A C atom (in C8H19N2Ta; bonded to 3 H and C; one of 5 alike) of the adsorbed product of the step O-H* + O-Ta(NtBu)(NEt2)2* → (O)2Ta(NtBu)(NEt2)* + HNEt2 (earlier: Ta(NtBu)(NEt2)3 binds at O-H and loses NEt2 as HNEt2) on Ta2O5 (amorphous, 4.7 surface OH per nm²) (coverage 0.79 per nm²) was studied in r2SCAN ΔSCF on r2SCAN+rVV10 geometries (remark: its lab check passed, but had no case like this; one small patch, and a learned potential made the glass; the surface is metastable, as it has a lower form; the product may have lower forms), where its C 1s BE (vs. E_vac of the adsorbate-free surface, one-point calibration to experiment) equals 289.10 eV.

Within LAK ΔSCF on r2SCAN geometries, a Ga atom (with a share of the trapped electrons; neighbours O at 1.85, 1.87 and 2.06 Å; nearest metal Ga at 2.47 Å; 1.79 Å from the defect) at an O vacancy holding one H (charge -1; as H on metal; the missing O was bonded to 1 In, 2 Ga and 1 Zn; nearest metals Ga at 1.6 Å, Ga at 1.8 Å, Zn at 2.5 Å, In at 2.8 Å and Ga at 3.3 Å) in amorphous indium gallium zinc oxide with an atomic ratio of In:Ga:Zn = 2:3:1 (remark: not checked against measurements; a learned potential made the glass; metals trap two of the electrons, and in HSE06 such forms are almost never as stable as charge +1; without the cell's charged background, about 0.2 eV higher per unit of positive charge) is found to have a Ga 2p binding energy relative to the average for gallium in the defect-free film of -0.42 eV.